Computed values

BaScSiF (space group P4/nmm) / vdW-DF3-opt2 / bulk modulus: 45 GPa
BaYAlO4 (space group I4mm) / SevenNet-l3i5 (machine-learned potential) / bulk modulus: 112 GPa
Cu3NbTe4 (space group I-42m) / r²SCAN / bulk modulus: 58 GPa
CsLiGeF6 (space group P312) / PET-MAD-S 1.6 (machine-learned potential) / bulk modulus: 29 GPa